[PBE] indium(II) sulfide, atomically thin sheet, +1.5% biaxial strain in its plane: ionization potential = 6.3 eV
[PET-OMat-S (machine-learned potential)] orthorhombic Fe5NiSnGe (iron nickel tin germanide) (#38): V/N = 13 Å³/atom